DFT results

| Compound | System | Method | Remark | Result |
|---|---|---|---|---|
| hcp Ru (43-73) twin boundary | - | r²SCAN + Landauer transport | this method missed its lab check; a lower structure may exist | specific resistance 0.648 fΩ m²; mean electron reflection probability 50.1 %; Landauer conductance per area 0.7723 ×10¹⁵ S/m² |
| the Σ5 (790)/(11 -3 0)[001] asymmetric tilt grain boundary in bcc W | - | PBEsol + Landauer transport | the same calculation in r2SCAN missed its lab check | specific resistance 1.42 fΩ m²; mean electron reflection probability (incident from the (790) grain) 55.4 %; mean electron reflection probability (incident from the (11 -3 0) grain) 58.0 %; Landauer conductance per area 0.4002 ×10¹⁵ S/m² |
| Σ29 (520)[001] symmetric tilt grain boundary in bcc Ta | - | r²SCAN + Landauer transport | this method missed its lab check | specific resistance 0.760 fΩ m²; mean electron reflection probability 57.1 %; Landauer conductance per area 0.7516 ×10¹⁵ S/m² |
| Σ13 CSL boundary in fcc Al (symmetric tilt, (320) plane, [001] axis) | - | PBEsol + Landauer transport | the same calculation in r2SCAN missed its lab check | specific resistance 0.360 fΩ m²; mean electron reflection probability 34.6 %; Landauer conductance per area 0.9609 ×10¹⁵ S/m² |
| Σ25 (534)[11-2] symmetric tilt grain boundary in fcc Rh | - | PBEsol + Landauer transport | the same calculation in r2SCAN missed its lab check | specific resistance 0.391 fΩ m²; mean electron reflection probability 46.6 %; Landauer conductance per area 1.193 ×10¹⁵ S/m² |
| body-centred cubic W(110) / melt-quenched Ta3SiN2 / body-centred cubic W(110) structure with a Ta3SiN2 thickness near 10 Å | best of 3 small samples by total energy, bottom/middle/top order, close-packed rows ∥ close-packed rows | PBEsol + Landauer transport | the same calculation in r2SCAN missed its lab check on sharp joins of pure metals; a learned potential made the glass | specific resistance 3.89 fΩ m²; mean electron reflection probability 77.6 %; Landauer conductance per area 0.1995 ×10¹⁵ S/m² |
| Σ41 (540)[001] symmetric tilt grain boundary in CsCl-type RuAl | - | r²SCAN + Landauer transport | this method missed its lab check on pure metals' clean boundaries; a lower structure may exist; may depend on the cell's size | specific resistance 0.564 fΩ m²; mean electron reflection probability 43.5 %; Landauer conductance per area 0.7705 ×10¹⁵ S/m² |
| C54 TiSi2(001) / 15.4 O atoms per nm² / bcc Mo(110) junction | stack given bottom-up, 4 surface cells matched to 11, strains of up to 2%, close-packed rows twisted 13° from one crystal to the next, shortest axis a, longest axis c | PBEsol + Landauer transport | the same calculation in r2SCAN missed its lab check on sharp joins of pure metals; an idealized interface; a lower structure may exist | specific resistance 6.98 fΩ m²; mean electron reflection probability (incident from the lower TiSi2) 77.4 %; mean electron reflection probability (incident from the upper Mo) 89.9 %; Landauer conductance per area 0.1199 ×10¹⁵ S/m² |
| Al-terminated θ-CuAl2(110) / 4 atomic planes of Mo2N (fcc metal with ordered N in half of its octahedral holes)(001) / Al-terminated θ-CuAl2(110) junction | bottom-to-top order, 5:6:5 commensurate interface supercell (surface cells per layer), max. strain 3.2%, layer-to-layer twist of close-packed rows 16°, then 16° | r²SCAN + Landauer transport | this method missed its lab check on sharp joins of pure metals; an idealized interface; may not be converged; a lower structure may exist | specific resistance 3.42 fΩ m²; mean electron reflection probability 75.3 %; Landauer conductance per area 0.2203 ×10¹⁵ S/m² |
| bcc Mo(110) / 6 atomic planes of Ta-terminated anti-CdI2-type Ta2N(0001) / bcc Mo(110) junction | ordered bottom → top, 9:8:9 lateral supercell, strained ≤2.5%, close-packed directions in parallel | PBEsol + Landauer transport | the same calculation in r2SCAN missed its lab check on sharp joins of pure metals; an idealized interface | specific resistance 2.03 fΩ m²; mean electron reflection probability 70.6 %; Landauer conductance per area 0.3474 ×10¹⁵ S/m² |
| the Σ3 (55-1)/(117)[1-10] asymmetric tilt grain boundary in rock-salt ZrN | - | r²SCAN + Landauer transport | this method missed its lab check on pure metals' clean boundaries; may include another fault beside the boundary; a lower structure may exist; may not be converged | specific resistance 2.02 fΩ m²; mean electron reflection probability (incident from the (55-1) grain) 70.0 %; mean electron reflection probability (incident from the (117) grain) 68.1 %; Landauer conductance per area 0.3418 ×10¹⁵ S/m² |
| the fcc Ir(111) / CsCl-type RhAl(110) junction | listed from the bottom up, matched at 15:8 surface cells, strained by up to 1.6%, close-packed rows parallel | r²SCAN + Landauer transport | this method missed its lab check on sharp joins of pure metals; an idealized interface | specific resistance 2.39 fΩ m²; mean electron reflection probability (incident from the lower Ir) 86.0 %; mean electron reflection probability (incident from the upper RhAl) 38.6 %; Landauer conductance per area 0.2608 ×10¹⁵ S/m² |
| the asymmetric 21.8° grain boundary (1 -5 3)/(1 -17 5) (Σ21) in CsCl-type NiAl | - | r²SCAN + Landauer transport | this method missed its lab check on pure metals' clean boundaries; may depend on the cell's size; may not be converged | specific resistance 0.650 fΩ m²; mean electron reflection probability (incident from the (1 -5 3) grain) 40.8 %; mean electron reflection probability (incident from the (1 -17 5) grain) 38.7 %; Landauer conductance per area 0.6110 ×10¹⁵ S/m² |
| the Σ11 (332)[1-10] symmetric tilt grain boundary in fcc Au | - | r²SCAN + Landauer transport | this method missed its lab check | specific resistance 0.242 fΩ m²; mean electron reflection probability 17.2 %; Landauer conductance per area 0.7105 ×10¹⁵ S/m² |
| Ru (hcp)/ZrN (rock salt, 4 atomic layers)/Ru (hcp) stack in the (0001)/(001)/(0001) orientation | bottom-to-top order, 5:3:5 commensurate interface supercell (surface cells per layer), max. strain 1.4%, layer-to-layer twist of close-packed rows 14°, then 14° | PBEsol + Landauer transport | the same calculation in r2SCAN missed its lab check on sharp joins of pure metals; an idealized interface | specific resistance 2.82 fΩ m²; mean electron reflection probability 82.6 %; Landauer conductance per area 0.2925 ×10¹⁵ S/m² |
| the Σ99 (771)[1-10] symmetric tilt grain boundary in rock-salt TiN | - | LAK + Landauer transport | the same calculation in r2SCAN missed its lab check on pure metals' clean boundaries; a lower structure may exist | specific resistance 0.492 fΩ m²; mean electron reflection probability 38.4 %; Landauer conductance per area 0.7808 ×10¹⁵ S/m² |
| the Σ29 (520)[001] symmetric tilt grain boundary in fcc Cu | - | PBEsol + Landauer transport | the same calculation in r2SCAN missed its lab check | specific resistance 0.147 fΩ m²; mean electron reflection probability 14.4 %; Landauer conductance per area 0.9861 ×10¹⁵ S/m² |
| the Σ5 (310)[001] symmetric tilt grain boundary in bcc Mo | - | PBEsol + Landauer transport | the same calculation in r2SCAN missed its lab check | specific resistance 0.636 fΩ m²; mean electron reflection probability 44.6 %; Landauer conductance per area 0.7012 ×10¹⁵ S/m² |
| fcc Al(111)/N-terminated rocksalt TaN(111)/fcc Al(111) heterostructure with a TaN thickness of 7 atomic planes | stack listed bottom to top, 16:13:16 surface unit cells, maximum strain 0.5%, twist between close-packed rows of successive crystals 14° then 14°, leads aligned | PBEsol + Landauer transport | the same calculation in r2SCAN missed its lab check on sharp joins of pure metals; an idealized interface | specific resistance 7.09 fΩ m²; mean electron reflection probability 91.3 %; Landauer conductance per area 0.1288 ×10¹⁵ S/m² |
| body-centred cubic Mo(110) / melt-quenched MoO3 / body-centred cubic Mo(110) structure with a MoO3 thickness near 4 Å | best of 3 small samples by total energy, bottom/middle/top order, close-packed rows ∥ close-packed rows | PBEsol + Landauer transport | the same calculation in r2SCAN missed its lab check on sharp joins of pure metals; a learned potential made the glass; the film has reacted with the leads | specific resistance 3.53 fΩ m²; mean electron reflection probability 80.9 %; Landauer conductance per area 0.2290 ×10¹⁵ S/m² |
| CsCl-type NiAl(110) / one sheet of 2H-TaS2 / CsCl-type NiAl(110) junction | stacking order bottom→top, 4:5:4 surface-cell matching, strains up to 1.4%, each layer's close-packed direction rotated by 25°, then 25°, relative to the one beneath, sheet aligned by its zigzag rows | PBEsol + Landauer transport | the same calculation in r2SCAN missed its lab check on sharp joins of pure metals; an idealized interface | specific resistance 9.14 fΩ m²; mean electron reflection probability 90.4 %; Landauer conductance per area 0.09893 ×10¹⁵ S/m² |
| asymmetric 27.8° grain boundary (2 -8 7)/(-10 4 1) (Σ13) in fluorite CoSi2 | - | r²SCAN + Landauer transport | this method missed its lab check on pure metals' clean boundaries; a lower structure may exist; a form of nearly equal energy has another resistance | specific resistance 2.04 fΩ m²; mean electron reflection probability (incident from the (2 -8 7) grain) 62.2 %; mean electron reflection probability (incident from the (-10 4 1) grain) 62.0 %; Landauer conductance per area 0.3046 ×10¹⁵ S/m² |
| Σ29 (520)[001] symmetric tilt grain boundary in fcc Ir | - | PBEsol + spin-orbit coupling + Landauer transport | the same calculation in r2SCAN missed its lab check | specific resistance 0.742 fΩ m²; mean electron reflection probability 59.1 %; Landauer conductance per area 0.7968 ×10¹⁵ S/m² |
| the hcp Ru(0001) / bcc Mo(110) junction | listed from the bottom up, matched at 15:14 surface cells, strained by up to 1.4%, each crystal's close-packed rows turned from the last one's by 11° | r²SCAN + Landauer transport | this method missed its lab check; an idealized interface | specific resistance 0.821 fΩ m²; mean electron reflection probability (incident from the lower Ru) 61.2 %; mean electron reflection probability (incident from the upper Mo) 45.1 %; Landauer conductance per area 0.6473 ×10¹⁵ S/m² |
| bcc Mo(110) / bcc W(110) junction | the lowest in energy of 3 small samples, listed from the bottom up, strained by up to 0.3%, close-packed rows parallel, with about 50% of the atoms exchanged at random between the two interfacial planes | LAK + Landauer transport | the same calculation in r2SCAN missed its lab check on sharp joins of pure metals; the mixing is imposed, and needn't be stable | specific resistance 0.383 fΩ m²; mean electron reflection probability (incident from the lower Mo) 41.6 %; mean electron reflection probability (incident from the upper W) 8.04 %; Landauer conductance per area 0.6471 ×10¹⁵ S/m² |
| fcc Cu(111)/hcp Ru(0001) interface | listed from the bottom up, coherent, strained by up to 3.5%, close-packed rows parallel | r²SCAN + Landauer transport | this method missed its lab check; an idealized interface | specific resistance 1.12 fΩ m²; mean electron reflection probability (incident from the lower Cu) 51.5 %; mean electron reflection probability (incident from the upper Ru) 69.0 %; Landauer conductance per area 0.5365 ×10¹⁵ S/m² |
| the C54 TiSi2(001) / 7 atomic planes of Ti-terminated rock-salt TiN(111) / C54 TiSi2(001) junction | listed from the bottom up, matched at 3:7:3 surface cells, strained by up to 3%, each crystal's close-packed rows turned from the last one's by 18° then 18°, with a the shortest axis and c the longest | PBEsol + Landauer transport | the same calculation in r2SCAN missed its lab check on sharp joins of pure metals; an idealized interface | specific resistance 3.21 fΩ m²; mean electron reflection probability 63.6 %; Landauer conductance per area 0.1977 ×10¹⁵ S/m² |
| 1/2[1 -1 1](1 1 0) antiphase boundary in CsCl-type ScAl | - | r²SCAN + Landauer transport | this method missed its lab check on pure metals' clean boundaries | specific resistance 3.88 fΩ m²; mean electron reflection probability 59.9 %; Landauer conductance per area 0.1544 ×10¹⁵ S/m² |
| the (31-42) twin boundary in WC-type MoP | - | LAK + Landauer transport | the same calculation in r2SCAN missed its lab check on pure metals' clean boundaries | specific resistance 2.26 fΩ m²; mean electron reflection probability 58.6 %; Landauer conductance per area 0.2596 ×10¹⁵ S/m² |
| the (30-34) twin boundary in WC-type WC | - | PBEsol + Landauer transport | the same calculation in r2SCAN missed its lab check on pure metals' clean boundaries; a lower structure may exist | specific resistance 5.90 fΩ m²; mean electron reflection probability 63.7 %; Landauer conductance per area 0.1081 ×10¹⁵ S/m² |
| Re(hcp)/W(bcc) interface in the (0001)/(110) orientation | bottom-to-top order, 15:14 surface-cell match, maximum strain 0.7%, 11° twist between close-packed rows of successive crystals | r²SCAN + Landauer transport | this method missed its lab check; an idealized interface; may not be converged | specific resistance 1.21 fΩ m²; mean electron reflection probability (incident from the lower Re) 69.3 %; mean electron reflection probability (incident from the upper W) 42.6 %; Landauer conductance per area 0.4640 ×10¹⁵ S/m² |
| hcp Ru(0001) / 1 atomic plane of bcc Ta(110) / hcp Ru(0001) junction | bottom-to-top order, 11:9:11 commensurate interface supercell (surface cells per layer), max. strain 0.1%, layer-to-layer twist of close-packed rows 5°, then 5° | LAK + Landauer transport | the same calculation in r2SCAN missed its lab check on sharp joins of pure metals; an idealized interface | specific resistance 0.767 fΩ m²; mean electron reflection probability 56.5 %; Landauer conductance per area 0.7369 ×10¹⁵ S/m² |